transition-state theory on optB88-vdW//r²SCAN+rVV10 run on a-SiO2 with a surface OH coverage of 4.1 per nm², reaction EtOH → OEt* + H* (by O-H scission, opening one of the surface's Si-O bonds; EtOH = ethanol), 1.45 nm² supercell, gas pressure 10 Pa (remark: r2SCAN+rVV10 missed its lab check on sticking probabilities; a lower path may exist; one patch of a glass that a learned potential made; the slab has a lower form; with estimated vibrations) finished: log10 of the rate constant of the reaction from the adsorbed state in s⁻¹ (250 °C) = -0.2
transition-state theory on rev-vdW-DF2//r²SCAN+rVV10 run on a-Si3N4 with 4.3 F/nm² and 4.3 NH/nm², reaction Mo(CO)6 → MoC6O6* (in which the surface's Si-N bond parts), 1.16 nm² supercell, gas pressure 10 Pa (remark: this method missed its lab check on sticking probabilities; its edge-sharing tetrahedra may be unusually reactive; one patch of a glass that a learned potential made; the slab has a lower form; with estimated vibrations) finished: log10 of the rate constant of the reaction from the adsorbed state in s⁻¹ (250 °C) = -5.7
transition-state theory on optB88-vdW//r²SCAN+rVV10 run on a-Al2O3 with a surface OH coverage of 7.2 per nm², reaction O-H* + PH2(tBu) → O-PH2* + isobutane (PH2(tBu) = (tert-butyl)phosphine), 1.11 nm² supercell, gas pressure 10 Pa (remark: r2SCAN+rVV10 missed its lab check on sticking probabilities; one patch of a glass that a learned potential made; other bonds change too; the slab has a lower form; with estimated vibrations) finished: log10 of the rate constant of the reaction from the adsorbed state in s⁻¹ (250 °C) = -13.8
transition-state theory on rev-vdW-DF2//r²SCAN+rVV10 run on clean ruthenium (0001) surface, reaction Hf(NEtMe)4 → Hf(NEtMe)3* + NEtMe* (Hf(NEtMe)4 = tetrakis(ethylmethylamido)hafnium) at a full inhibitor layer of acetic acid (bound by AcOH → C2H3O2* + ½ H2; 7.6 per nm²), 1.57 nm² supercell, gas pressure 10 Pa (remark: not checked against measurements; a surface atom is drawn up, over an unknown barrier; from a constrained structure, not a true saddle; its electronic state is in doubt; with estimated vibrations) finished: log10 of the rate constant of the reaction from the adsorbed state in s⁻¹ (250 °C) = -50.3
transition-state theory on rev-vdW-DF2//r²SCAN+rVV10 run on a-HfO2 with a surface OH coverage of 6.7 per nm², reaction [C2F3O2]* + HfCl4 → Cl* + [C2F3O2]HfCl3* at a full inhibitor layer of CF3COOH (bound by CF3COOH + OH* → C2O2F3* + H2O; 4.2 per nm²), less one molecule per cell,, 1.19 nm² supercell, gas pressure 10 Pa (remark: not checked against measurements; an unconfirmed saddle; one patch of a glass that a learned potential made; with estimated vibrations) finished: log10 of the rate constant of the reaction from the adsorbed state in s⁻¹ (250 °C) = 5.7
transition-state theory on optB88-vdW//r²SCAN+rVV10 run on clean tungsten (110) surface, reaction Mo(NtBu)2(NMe2)2 → Mo(NtBu)(NMe2)2* + NtBu* (Mo(NtBu)2(NMe2)2 = bis(tert-butylimido)bis(dimethylamido)molybdenum) at a full inhibitor layer of pyridine (bound by pyridine → C5H4N* + ½ H2; 4.7 per nm²), less one molecule per cell,, 1.48 nm² supercell, gas pressure 10 Pa (remark: not checked against measurements; from a constrained structure, not a true saddle; the inhibitors move aside, over an unknown barrier; with estimated vibrations) finished: log10 of the rate constant of the reaction from the adsorbed state in s⁻¹ (250 °C) = -41.4